In₂AuPd (No. 164) by DFT-PBEsol => resistivity times mean free path, ρλ (mean over directions) 9.773 10⁻¹⁶ Ω m², resistivity times mean free path, ρλ (in the basal plane) 8.065 10⁻¹⁶ Ω m², resistivity times mean free path, ρλ (along c) 16.95 10⁻¹⁶ Ω m², Poisson's ratio (Hill average) 0.427
Cu₂Be (No. 139) by DFT-PBEsol => volume 10.1 Å³ per atom
Co₂LuBGe (No. 107) by MACE-MPA-0 (machine-learned potential) => shear modulus (Hill average) 65.83 GPa, Young's modulus (Hill average) 166.7 GPa, elastic constant C11 213.1 GPa, elastic constant C12 75.75 GPa, elastic constant C13 90.78 GPa, elastic constant C33 142.7 GPa
GaAl₂CuLa (No. 107), +3% biaxial strain in the (001) plane by r2SCAN+SOC => calculated band gap 0.00 eV